Simulation summary

compound, system, functional, remark, initial-state In 1s binding-energy shift (relative to its element's mean in the defect-free film) [eV], initial-state In 1s binding-energy shift (relative to the same atom without the defect) [eV]
amorphous InGaZnO4 generated with a cooling rate of 3 K/ps, "In atom (neighbours O at 2.12, 2.12, 2.27, 2.40 and 2.46 Å; H at 1.75 Å; nearest metal In at 3.23 Å; 1.75 Å from the defect) at an O vacancy holding one H (charge -1; as H on metal; the missing O was bonded to 2 In and 1 Ga; nearest metals Ga at 1.5 Å, In at 1.8 Å, In at 2.3 Å, Zn at 3.1 Å and Zn at 3.2 Å)", DFT (r2SCAN), "not checked against measurements; a learned potential made the glass; it may ionize in a larger cell; metals trap two of the electrons, and in HSE06 such forms are almost never as stable as charge +1; without the cell's charged background, about 0.2 eV higher per unit of positive charge; with the core hole its sign may differ", -0.30, -0.41